First-principles data

crystal; symmetry; system; method; remark; result
BaGaGe; P63/mmc; r2SCAN structure; PBEsol + Boltzmann transport with a constant relaxation time; "the same calculation in r2SCAN missed its lab check on Hall coefficients for a constant mean free path; a component's sign depends on the scattering that is assumed"; "ordinary RH (B ∥ a, B → 0, 295 K) 1.37 ×10⁻¹⁰ m³/C; 295 K low-field ordinary Hall coefficient (B along c, electrons negative, holes positive) -18.8 ×10⁻¹⁰ m³/C; ordinary RH at 295 K (low-field limit, directional average, negative if electron-like) -5.34 ×10⁻¹⁰ m³/C"
the reaction Al(CH3CH(CH2)CH3)3(g) + Ir(CH2CHCH2)3(g) → IrAl(s) + 7 CH3CCH(g) + 7 H2(g); -; -; rev-vdW-DF2; this method missed its lab check, putting depositions too far uphill; "reaction energy (electronic) 13.42 eV; Gibbs free energy of reaction at 200 °C and 1 bar partial pressure of each gas 2.95 eV; Gibbs free energy of reaction at 300 °C and 1 bar partial pressure of each gas 1.17 eV; Gibbs free energy of reaction at 400 °C and 1 bar partial pressure of each gas -0.62 eV"
(2×1)-reconstructed Si(100) carrying one Br on every dimer atom; -; etch step (*Si)2(*SiBr)SiBr + HBr(g) → (*Si)(*SiBr)SiBr2 + *SiH (HBr breaking the Si-Si back bond), surface area of 1.18 nm² per cell; HSE06-D3(BJ)//r²SCAN+rVV10; not checked against measurements; "energy of adsorption before the reaction step (negative if bound) -0.22 eV; reaction energy relative to the separated reactants, at the most favorable site found 0.52 eV"
ion-pair dissociation of gaseous Sn(OH) into Sn⁺ and OH⁻ by electron impact; -; -; CCSD(T)//ωB97X-D3(BJ); not checked against measurements; thermochemical threshold at 0 K 9.07 eV
reaction AlCpCl* → Al(Cp)* + Cl* on Al-terminated RuAl(100); -; -; harmonic transition-state theory on optB88-vdW//rev-vdW-DF2; the same calculation in rev-vdW-DF2 missed its lab check on barriers; "log10 k_fwd (s⁻¹) at 200 °C 9.4; log10 k_fwd (s⁻¹) at 300 °C 9.9; log10 k_fwd (s⁻¹) at 400 °C 10.3"
ZrO₂ in the polar orthorhombic Pca2_1 structure with Gd replacing 12.5% and Ti replacing 6.25% of the cations, charge-balanced by vacancies on 3.12% of the O sites; -; fully relaxed, single Zr₂₆Gd₄Ti₂O₆₂ SQS; HSE06 on r²SCAN+rVV10 geometries; "not checked against measurements; the polar phase is strongly distorted; 4f levels left out"; computed Eg (counting any defect levels) 4.58 eV
clean Ge(100)-p(2×2) with buckled dimers; -; O atom (bonded to 3 Ge of the surface) of reacted O3 (split into O (on Ge) and O2 (on Ge)), at a coverage of 0.78/nm²; HSE06 ΔSCF on r²SCAN+rVV10 geometries; "not checked against measurements; other products may be lower"; O 1s CLS vs. O-bonded O in gas-phase O₃ -6.08 eV
a free-standing (-101) film of 8 cation layers cut from monoclinic (P21/c) ZrO2; -; with 3 NH3 taken up on each face per 35 Å² cell; one-shot HSE06 on r²SCAN+rVV10 orbitals and geometries; "not checked against measurements; the lowest empty level may be a vacuum state; some molecules are loosely bound and turn easily; sensitive to the arrangement of H; the k-mesh can miss a band edge"; "electron affinity (E_vac − EC), higher-E_vac face 1.11 eV; electron affinity (E_vac − EC), lower-E_vac surface 0.63 eV; computed Eg (counting any surface states) 4.32 eV"